Calculated properties

[r2SCAN] Co4Pd [R-3m, rhombohedral], (11-20) surface plane, 6.3 Å thin film: work function = 4.50 eV
[r2SCAN+D3(BJ)+SOC] La5YIn6 [Immm, orthorhombic], (010) surface plane, 7.7 Å thin film (remark: doubtful: it includes the strain energy of another functional's geometry): surface energy = 1.21 J/m2
[HSE06] CdZn4S5 [Imm2, orthorhombic], (100) surface plane, 3.8 Å thin film: electron affinity = 3.07 eV
[HISS] Mo2IrCo [P4/mmm, tetragonal], (110) surface plane, 5.7 Å thin film: theoretical band gap = 0.00 eV